First-principles data

Cs2H2SSe in P-1 (P-1 order with 0% unlike pairs) was studied in PBEsol, where its volumetric mass density equals 3.378 g/cm3, its mean nearest-neighbor separation equals 2.010 Å, its cell parameter a equals 7.263 Å, its b lattice parameter equals 7.278 Å and its lattice parameter c equals 7.807 Å.

Within OFR2, Ta2Se3 in P21/m, No. 11 ((001) biaxial strain, ε = +1.5%) is found to have a mean density of states in a window of roughly ±0.2 eV centred on E_F of 0.426 states/eV per atom.